| Crystal | Space group | System | Method | Remark | Result |
|---|---|---|---|---|---|
| monoclinic ordered Sn0.5Ge0.5Te | Cm | - | DFT (PBEsol) | - | cell length a 7.499 Å; lattice constant b 4.293 Å; c-axis length 7.469 Å; D_calc 6.536 g/cm^3; average nearest-neighbour interatomic distance 2.919 Å; conventional-cell β 109.3 ° |
| trigonal ordered Mg0.5Zn0.5O | P3m1 | neutral interstitial Cu atom, pure-element reservoirs, 32-atom supercell | DFT (PBE) | - | formation energy E_f 3.64 eV |
| ScAlN2 | P4/mmm | (110) surface, 4.3 Å film | DFT (PBEsol) | - | valence band maximum below the vacuum level 3.61 eV |
| orthorhombic TiMo (010) surface | Cmmm | film thickness 16.4 Å | DFT (PBE) | - | electron work function 4.58 eV |
| monoclinic NiAuSn6Bi2 | C2 | - | DFT (PBEsol) | - | density of states within about 0.4 eV of the Fermi energy 0.464 states/eV per atom |
| hexagonal NbMoS2Se2 | P-6m2 | - | r2SCAN+D3(BJ) | - | cell length a 3.318 Å; c-axis length 12.50 Å |
| tetragonal Hf2TiCN2 (001) surface | I4/mmm | film thickness 20.6 Å | DFT (PBE) | - | electron work function 2.42 eV |
| orthorhombic Ta2WCN2 | Amm2 | - | DFT (PBEsol) | - | volume 10.6 Å3/atom |
| orthorhombic Pd3B (001) surface | Pnma | film thickness 12.1 Å | DFT (PBE) | doubtful: it includes the strain energy of another functional's geometry | surface energy 1.44 J/m^2 |
| anti-CdI2-type Ta2C (10-10) surface | - | film thickness 8.0 Å | PET-OMat-S (machine-learned potential) | - | surface energy 3.22 J/m^2 |
| L10 PdNi | - | - | RPBE | - | density of states within about 0.2 eV of the Fermi energy 1.678 states/eV per atom; ⟨vF⟩ 2.740 10⁵ m/s; spin polarisation near the Fermi level -78.31 %; isotropic shear modulus μ (Hill approximation) 64.39 GPa; Young's modulus E in the Hill approximation 170.1 GPa; elastic stiffness c11 240.5 GPa |
| Sn4Se5S3 | Cm | sheet, 1 layer | SCAN | doubtful | conduction band minimum below the vacuum level 5.40 eV |
| monoclinic MnCdV2O7 | C2 | - | DFT-LDA | - | electron band mass 2.32 m_0 |
| trigonal TlGaS2 | P3m1 | nanosheet, 2-layer | PBE+D3(BJ) | doubtful | conduction band minimum below the vacuum level 6.13 eV |
| AsSbSe3 | Pnma | - | DFT-LDA | - | computed width of the largest electronic gap close to EF 0.295 eV; computed gap between the highest occupied and lowest unoccupied levels 0.295 eV |
| IrPtCu2Al8 | P422 | - | PET-MAD-S 1.6 (machine-learned potential) | - | volume 15.3 Å3/atom |
| monoclinic TaW2N3 | Pm | - | rev-vdW-DF2 | - | density of states within about 0.4 eV of the Fermi energy 0.464 states/eV per atom |
| trigonal PtZnSn2 (10-10) surface | P-3m1 | film thickness 15.2 Å | DFT (PBEsol) | doubtful: it includes the strain energy of another functional's geometry | surface energy 0.79 J/m^2 |
| monoclinic ordered Sn0.75Si0.25O2 | P2/m | - | DFT (PBEsol) | - | mean bond length at the Sn site for 6-fold coordination 2.050 Å |
| hexagonal K3P (0001) surface | P63/mmc | film thickness 15.2 Å | DFT (PBEsol) | - | conduction band minimum below the vacuum level 1.88 eV |
| cubic NiTi2 (111) surface | Fm-3m | film thickness 13.3 Å | EAM (force field) | - | surface energy 1.24 J/m^2 |
| hexagonal AgCu2Sn (11-20) surface | P-6m2 | film thickness 8.1 Å | DFT (PBEsol) | doubtful: the cells may differ in a second way, such as a distortion that only some of them made, so their differences needn't come from the stated change | surface energy 0.94 J/m^2 |
| tetragonal ordered K0.5Na0.5In0.5Al0.5 | I-4m2 | - | r2SCAN+rVV10 | - | density of states within about 0.4 eV of the Fermi energy 0.140 states/eV per atom |
| rhombohedral ZnSiBi2 (11-20) surface | R3m | film thickness 4.5 Å | DFT (PBE) | - | valence band maximum below the vacuum level 4.59 eV |